Computed values

adsorbed layer of C atoms on Hf/N-terminated HfN(100), slab area 1.03 × 10⁻¹⁴ cm² per cell by RPBE//rev-vdW-DF2 (remark: not checked against measurements; the program warned about an electronic state) → mean formation energy per adsorbate (1.0 per nm², against CH4(g) and H2(g)) 2.94 eV, mean formation energy per adsorbate (3.9 per nm², against CH4(g) and H2(g)) 2.75 eV, mean formation energy per adsorbate (5.8 per nm², against CH4(g) and H2(g)) 2.98 eV
adlayer of acac on Ni/Si-terminated NiSi(010) (axes b < a < c), 1.16 nm² cell, acac: acetylacetonate by r2SCAN+rVV10//rev-vdW-DF2 (remark: not checked against measurements) → mean formation energy per adsorbate (0.9 per nm², against CH4(g), H2O(g) and H2(g)) 2.72 eV, mean formation energy per adsorbate (1.7 per nm², against CH4(g), H2O(g) and H2(g)) 2.86 eV, mean formation energy per adsorbate (2.6 per nm², against CH4(g), H2O(g) and H2(g)) 3.56 eV, mean formation energy per adsorbate (3.5 per nm², against CH4(g), H2O(g) and H2(g)) 4.26 eV, mean formation energy per adsorbate (4.3 per nm², against CH4(g), H2O(g) and H2(g)) 4.69 eV
adsorbed layer of C₂H₅ on Al-terminated Al₃Ti(110), slab area 1.4 × 10⁻¹⁴ cm² per cell by rev-vdW-DF2 (remark: not checked against measurements; the surface itself rearranges; at best metastable in rev-vdW-DF2; may be far too high, as forms that rebuild the surface were set aside) → mean formation energy per adsorbate (7.1 per nm², against CH4(g) and H2(g)) 1.39 eV, mean formation energy per adsorbate (10.0 per nm², against CH4(g) and H2(g)) 2.09 eV
atomic B adlayer on Ru(10-11), slab area 0.93 × 10⁻¹⁴ cm² per cell by optB88-vdW//rev-vdW-DF2 (remark: lies above a mixture of thinner and denser layers in rev-vdW-DF2) → mean formation energy per adsorbate (9.7 per nm², against BH3(g) and H2(g)) -1.46 eV
adsorbed layer of O atoms on Co/Si-terminated CoSi₂(110), slab area 1.21 × 10⁻¹⁴ cm² per cell by r2SCAN+rVV10//rev-vdW-DF2 (remark: not checked against measurements; the surface itself rearranges; lies above a mixture of thinner and denser layers in rev-vdW-DF2; may be far too high, as forms that rebuild the surface were set aside) → mean formation energy per adsorbate (14.8 per nm², against O2(g)) -3.66 eV
atomic H adlayer on Mo(321), slab area 1.11 × 10⁻¹⁴ cm² per cell by optB88-vdW//rev-vdW-DF2 → mean formation energy per adsorbate (0.9 per nm², against H2(g)) -0.75 eV, mean formation energy per adsorbate (2.7 per nm², against H2(g)) -0.72 eV, mean formation energy per adsorbate (5.4 per nm², against H2(g)) -0.72 eV, mean formation energy per adsorbate (8.1 per nm², against H2(g)) -0.72 eV, mean formation energy per adsorbate (10.8 per nm², against H2(g)) -0.70 eV, mean formation energy per adsorbate (13.5 per nm², against H2(g)) -0.63 eV
adsorbed layer of NH₂ on Si-terminated Mo₃Si(110), slab area 1.35 × 10⁻¹⁴ cm² per cell by r2SCAN+rVV10//rev-vdW-DF2 (remark: not checked against measurements; the surface itself rearranges; at best metastable in rev-vdW-DF2; a forced packing, past saturation) → mean formation energy per adsorbate (17.7 per nm², against NH3(g) and H2(g)) 0.28 eV
CH₃CH(CH₂)CH₃ on NiAl(110) with mixed Al/Ni termination, slab area 0.94 × 10⁻¹⁴ cm² per cell by r2SCAN+rVV10//rev-vdW-DF2 (remark: not checked against measurements; at best metastable in rev-vdW-DF2; a forced packing, past saturation) → mean formation energy per adsorbate (8.5 per nm², against CH4(g) and H2(g)) 5.97 eV